DFT results

crystal; system; theory; remark; smallest of the three pseudocubic lattice parameters [Å]; intermediate edge length of the pseudocubic cell [Å]; length of the longest pseudocubic cell edge [Å]
tetragonal (P42/nmc) Hf0.5Zr0.5O2 with Ba on 6.25% of the cation sites and compensating vacancies on 3.12% of the O sites; stress-free, one quasi-random Hf15Zr15Ba2O62 cell; HSE06; "not checked against measurements; the tetragonal cell is distorted, and is tetragonal only on average"; 5.119; 5.141; 5.211
polar orthorhombic (Pca21) Hf0.5Zr0.5O2 with Al on 6.25% of the cation sites and compensating vacancies on 1.56% of the O sites; clamped to the polar phase's (111) plane at +1% biaxial strain, in its own lowest orientation, one quasi-random Hf15Zr15Al2O63 cell; LDA; not checked against measurements; 4.991; 5.010; 5.205
t-phase ZrO2 (P42/nmc) with 18.8% Sc (cation-site basis) and 4.69% compensating O vacancies (O-site basis); cell and ions relaxed to zero stress, single Zr26Sc6O61 SQS cell; r2SCAN+rVV10; not checked against measurements; 5.075; 5.077; 5.102
tetragonal (P42/nmc) HfO2 with Ni on 6.25% of the cation sites and compensating vacancies on 3.12% of the O sites; stress-free, one quasi-random Hf30Ni2O62 cell; HSE06; "not checked against measurements; the tetragonal cell is distorted, and is tetragonal only on average"; 5.068; 5.072; 5.150
Lu/Nb co-substituted ZrO2 (monoclinic, P21/c) with cation fractions of 3.12% and 3.12%, respectively; cell and ions relaxed to zero stress, single Zr30LuNbO64 SQS cell; r2SCAN+rVV10; not checked against measurements; 5.126; 5.232; 5.286
t-phase Hf0.5Zr0.5O2 (P42/nmc) with 12.5% Yb (cation-site basis) and 3.12% compensating O vacancies (O-site basis); cell and ions relaxed to zero stress, single Hf14Zr14Yb4O62 SQS cell; r2SCAN+rVV10; not checked against measurements; 5.099; 5.101; 5.134
Si-doped non-polar orthorhombic HfO2 (Pbcn), Si on 3.12% of cation sites, 1.56% of O sites vacant and uncompensated; cell and ions relaxed to zero stress, single Hf31SiO63 SQS cell; PBEsol; not checked against measurements; 4.897; 5.168; 5.704
t-Hf0.5Zr0.5O2 (space group P42/nmc) co-doped with 3.12% La and 3.12% Gd on cation sites plus 1.56% compensating V_O per O site; cell and ions relaxed to zero stress, single Hf15Zr15LaGdO63 SQS cell; PBEsol; "not checked against measurements; the tetragonal cell is distorted, and is tetragonal only on average"; 5.101; 5.103; 5.180